First-principles data

RPBE gives TiNbSi4 (No. 22) (ε_biax = -3.6% in the (010) plane) a theoretical band-gap energy of 0.00 eV.
PW91 gives Ge2Bi2Te5 (No. 8) (ε_biax = -1% in the (100) plane) a theoretical band-gap energy of 0.27 eV.
DFT-PBE gives B4P2AsSb (No. 160) a second-order elastic constant C13 of 38.25 GPa, a second-order elastic constant C33 of 334.1 GPa, a second-order elastic constant C44 of 109.4 GPa, a Poisson's ratio (Hill) of 0.149, a H_V (empirical estimate) of 18.31 GPa and a v_L (polycrystal) of 8.079 km s⁻¹.
rev-vdW-DF2 predicts that PtSiCSn (No. 156) has a DOS within ~0.2 eV of E_F of 0.289 states/eV per atom.
DFT-PBEsol gives CoAgCu (No. 44) a volume of 12.9 Å³/atom.
MACE-MPA-0 (machine-learned potential) predicts that InAl3C3 (No. 187) ([1-100] axis strained uniaxially by -0.75%) has a volume of 13.6 Å³/atom.
DFT-PBEsol gives LiNbO2S (Cc) a volume of 13.2 Å³/atom.
GFN1-xTB (tight binding) predicts that ordered In0.25Ga0.75As (No. 156) has a volume of 24.4 Å³/atom.
DFT (LDA) gives InAl4BN6 (No. 156) a volume of 10.3 Å³/atom.
DFT-PBEsol gives Ba3ZrHf2O9 (P4/mmm) a theoretical smallest direct gap of 3.438 eV.
TPSS gives ScTlS2 (P63/mmc) (+2.4% biaxial strain in the (10-10) plane, other dimensions held) a m_h* (harmonic average over directions) of 0.365 m₀, an energy relative to the unstrained structure of 9.278 meV per atom and an avg. in-plane stress (+ = tension) of 2.796 GPa.
DFT-r2SCAN gives Sr3HfSn2S9 (No. 65) a volume of 24.8 Å³/atom.